Calculated properties

| compound | symmetry | system | experimental value | functional | result |
|---|---|---|---|---|---|
| Fe8Al | R-3 | - | - | phonons alone in PBEsol, with the spins held in order, at 300 K | phonon-limited electrical resistivity at room temperature 21.32 uOhm cm; phonon-limited electron MFP at room temperature 7.2 nm |
| Zr10In3Bi3 | P-62m | - | - | DFT (r2SCAN) | E_form -0.43 eV/atom |
| La3AlO6 | Cmc21 | - | - | r²SCAN+rVV10 | bulk modulus B0 130 GPa |
| hcp Li | P6_3/mmc | - | Li (Im-3m): bulk modulus = 11.5 GPa (compressibility) | DFT (r2SCAN) | bulk modulus B0 13 GPa |
| Cs3ErTe3 | C2/m | - | - | a model fitted to full electron-phonon transport (PBEsol, on bands fitted to HSE06's) | maximum p-type power factor (direction-averaged, from a model fitted to full matrix elements) 0.8 μW/(cm K²) |
| RbPb2Sn2 | I4/mmm | (101) surface | - | r²SCAN+rVV10 | vacuum work function 2.98 eV |
| Ba(O2)3 | C2/c | - | - | Meep, on r²SCAN with the gap of HSE06 | wire-grid polarizer extinction ratio at 365 nm 0.0 dB; transmission of the wire grid at 365 nm 97 % |
| Ba5Ga5Bi | P-6m2 | - | - | DFT (r2SCAN) | atomic volume 31.4 Å³ per atom |